First-principles data

hybrid DFT (HSE06) gives the (100) surface of RbNa2Bi in Pmmn (10.9 Å film) a mean NN distance of 3.296 Å, a height difference between the highest and lowest nuclei in the film of 8.392 Å and a shortest interatomic distance of 3.072 Å.
hybrid DFT (HSE06) gives the (11$\bar{2}$0) facet of Cd$_{2}$In$_{2}$O$_{5}$ (cadmium indium oxide) in R3m (3.5 Å thick) a mean NN distance of 2.078 Å, a height difference between the highest and lowest nuclei in the film of 2.284 Å and a shortest interatomic distance of 2.051 Å.
DFT (PBEsol) gives a thin film exposing the (010) face of Ca$_{3}$Pd intermetallic (roughly 10 Å in thickness, outermost Ca sites occupied by Ba) a mean NN distance of 2.935 Å, an out-of-plane distance between the outermost atoms of 8.842 Å and a d$_{NN}$ between a substituted site and the rest of the film of 3.056 Å.
hybrid DFT (HSE06) gives the SrPO$_{3}$F (001) surface in P2$_{1}$/c (3.4 Å thick) a mean NN distance of 1.671 Å, a height difference between the highest and lowest nuclei in the film of 2.328 Å and a shortest interatomic distance of 1.493 Å.
DFT (PBEsol) predicts that the (110) facet of GdRhSi (gadolinium rhodium silicide) in Pnma (7.3 Å thick) has a mean NN distance of 2.505 Å, a height difference between the highest and lowest nuclei in the film of 6.683 Å and a shortest interatomic distance of 2.310 Å.
DFT (r2SCAN) gives the (001) facet of SrPdIn intermetallic in Pnma (12.7 Å thick) a mean NN distance of 2.900 Å, a height difference between the highest and lowest nuclei in the film of 11.73 Å and a shortest interatomic distance of 2.698 Å.
DFT (r2SCAN) gives the (010) surface of PbSO3 in P21/m (5.3 Å film) a mean NN distance of 1.695 Å, a height difference between the highest and lowest nuclei in the film of 4.761 Å and a shortest interatomic distance of 1.478 Å.
DFT (r2SCAN) predicts that the (110) facet of TiCo$_{8}$ intermetallic in I4/mmm (10.5 Å thick) (remark: doubtful) has a mean NN distance of 2.447 Å, a height difference between the highest and lowest nuclei in the film of 8.958 Å and a shortest interatomic distance of 2.402 Å.
DFT (PBEsol) predicts that a thin film exposing the (110) face of ScZr$_{4}$N$_{5}$ (scandium zirconium nitride) (around 10 Å thick, {210} surface in the parent cubic setting, substitutional O on the outermost N sites) has a mean NN distance of 2.172 Å, an out-of-plane distance between the outermost atoms of 8.995 Å and a d$_{NN}$ between a substituted site and the rest of the film of 2.165 Å.
DFT (PBEsol) gives the (110) surface of KNa2Sb in Fm-3m (8.2 Å film) a mean NN distance of 3.206 Å, a height difference between the highest and lowest nuclei in the film of 5.762 Å and a shortest interatomic distance of 3.105 Å.
DFT (r2SCAN) predicts that the (100) facet of Zr$_{4}$NiCu intermetallic in I422 (13.1 Å thick) has a mean NN distance of 2.666 Å, a height difference between the highest and lowest nuclei in the film of 11.50 Å and a shortest interatomic distance of 2.565 Å.
DFT (r2SCAN) predicts that the (11-20) surface of Pt2Al3 in P-3m1 (6.3 Å film) has a mean NN distance of 2.504 Å, a height difference between the highest and lowest nuclei in the film of 4.254 Å and a shortest interatomic distance of 2.470 Å.
DFT (r2SCAN) gives the (001) facet of Cu$_{2}$InSn intermetallic in Pmmn (21.3 Å thick) a mean NN distance of 2.576 Å, a height difference between the highest and lowest nuclei in the film of 19.72 Å and a shortest interatomic distance of 2.466 Å.
DFT (PBEsol) predicts that a thin film exposing the (10$\bar{1}$0) face of La$_{6}$In$_{2}$Sb (lanthanum indium antimonide) (approximately 8 Å thick, indexed in the ordered unit cell, with Ga on the outermost In sites) has a mean NN distance of 3.098 Å, an out-of-plane distance between the outermost atoms of 5.452 Å and a d$_{NN}$ between a substituted site and the rest of the film of 2.977 Å.
DFT (r2SCAN) predicts that the (001) facet of RuNi$_{4}$ intermetallic in Immm (12.4 Å thick) has a mean NN distance of 2.425 Å, a height difference between the highest and lowest nuclei in the film of 11.02 Å and a shortest interatomic distance of 2.392 Å.
DFT (r2SCAN) gives the (100) facet of YPd$_{5}$Al$_{2}$ intermetallic in I4/mmm (8.2 Å thick) a mean NN distance of 2.589 Å, a height difference between the highest and lowest nuclei in the film of 6.405 Å and a shortest interatomic distance of 2.477 Å.
DFT (r2SCAN) gives the (110) facet of TiPt$_{2}$Cu intermetallic in P4/mmm (4.6 Å thick) a mean NN distance of 2.560 Å, a height difference between the highest and lowest nuclei in the film of 2.474 Å and a shortest interatomic distance of 2.536 Å.
DFT (PBEsol) gives the (010) facet of Fe$_{2}$Pt$_{2}$PdNi intermetallic in Cm (3.8 Å thick) a mean NN distance of 2.478 Å, a height difference between the highest and lowest nuclei in the film of 2.152 Å and a shortest interatomic distance of 2.414 Å.
r2SCAN+rVV10 predicts that an ultrathin sheet of CoI$_{3}$ (cobalt iodide) in R$\bar{3}$ (1-layer slab) has a mean NN distance of 2.591 Å, an out-of-plane distance between the outermost atoms of 2.939 Å and a unit cell dimension a of 6.643 Å.
DFT (r2SCAN) predicts that the (110) facet of IrRhZnSn intermetallic in F$\bar{4}$3m (8.8 Å thick) has a mean NN distance of 2.632 Å, a height difference between the highest and lowest nuclei in the film of 7.024 Å and a shortest interatomic distance of 2.569 Å.
DFT (PBEsol) predicts that the (010) surface of HgGa2Se2 in C2/m (3.7 Å film) has a mean NN distance of 2.541 Å, a height difference between the highest and lowest nuclei in the film of 1.982 Å and a shortest interatomic distance of 2.330 Å.
DFT (r2SCAN) predicts that the (101) facet of SrRuGa intermetallic in P4/nmm (7.5 Å thick) has a mean NN distance of 2.619 Å, a height difference between the highest and lowest nuclei in the film of 6.600 Å and a shortest interatomic distance of 2.436 Å.
DFT (PBEsol) gives a thin film exposing the (11$\bar{2}$0) face of Y$_{2}$CuAs$_{2}$ (yttrium copper arsenide) (approximately 8 Å thick, indexed in the ordered unit cell, with Li on the outermost Cu sites) a mean NN distance of 2.609 Å, an out-of-plane distance between the outermost atoms of 7.466 Å and a d$_{NN}$ between a substituted site and the rest of the film of 2.431 Å.
DFT (r2SCAN) gives the (100) facet of Ca$_{2}$Ir$_{2}$Al$_{3}$ intermetallic in C2/m (9.4 Å thick) a mean NN distance of 2.580 Å, a height difference between the highest and lowest nuclei in the film of 7.425 Å and a shortest interatomic distance of 2.453 Å.
DFT (r2SCAN) predicts that the (11$\bar{2}$0) facet of K$_{4}$HgP$_{2}$ (potassium mercury phosphide) in R$\bar{3}$m (14.0 Å thick) has a mean NN distance of 2.864 Å, a height difference between the highest and lowest nuclei in the film of 11.33 Å and a shortest interatomic distance of 2.392 Å.
DFT (r2SCAN) predicts that the ordered Mg$_{0.5}$Zn$_{2.5}$Hf$_{2}$ (110) surface in P4/mmm (9.1 Å thick) has a mean NN distance of 2.786 Å, a height difference between the highest and lowest nuclei in the film of 7.324 Å and a shortest interatomic distance of 2.736 Å.
DFT (r2SCAN) gives the (110) facet of V$_{2}$Cr$_{2}$GaSe$_{8}$ (vanadium chromium gallium selenide) in Imm2 (5.0 Å thick) a mean NN distance of 2.401 Å, a height difference between the highest and lowest nuclei in the film of 3.048 Å and a shortest interatomic distance of 2.326 Å.
DFT (PBEsol) predicts that the (110) facet of Co$_{3}$GaAl$_{2}$ intermetallic in P4/mmm (8.0 Å thick) has a mean NN distance of 2.410 Å, a height difference between the highest and lowest nuclei in the film of 6.445 Å and a shortest interatomic distance of 2.365 Å.
hybrid DFT (HSE06) gives the (11-20) surface of Rb2K2BeAs2 in R-3m (14.2 Å film) a mean NN distance of 2.809 Å, a height difference between the highest and lowest nuclei in the film of 11.77 Å and a shortest interatomic distance of 2.075 Å.
DFT (r2SCAN) predicts that the (001) facet of Au$_{3}$Ag$_{2}$In$_{2}$ intermetallic in P$\bar{1}$ (19.8 Å thick) has a mean NN distance of 2.857 Å, a height difference between the highest and lowest nuclei in the film of 18.49 Å and a shortest interatomic distance of 2.767 Å.
DFT (r2SCAN) gives the B$_{5}$As$_{3}$Sb$_{2}$ (100) surface in C2 (15.7 Å thick) a mean NN distance of 2.040 Å, a height difference between the highest and lowest nuclei in the film of 15.20 Å and a shortest interatomic distance of 1.595 Å.
DFT (PBEsol) gives the (010) facet of RbC (rubidium carbide) in Pnma (4.7 Å thick) a mean NN distance of 2.115 Å, a height difference between the highest and lowest nuclei in the film of 3.177 Å and a shortest interatomic distance of 1.266 Å.